Simulation summary

- MgZnPt3Si (space group R3m, no. 160): vdW-DF3-opt2 (remark: doubtful: it includes the strain energy of another functional's geometry) energy of mixing from Mg2Pt3Si and Zn2Pt3Si in the R-3m structure -16.40 meV/atom
- Mg3ZnPt6Si2 (space group R3m): PET-OMAD-S (machine-learned potential) (remark: doubtful: the cell and its end members may not have kept one structure) energy of mixing from Mg2Pt3Si and Zn2Pt3Si in the R-3m structure -8.130 meV/atom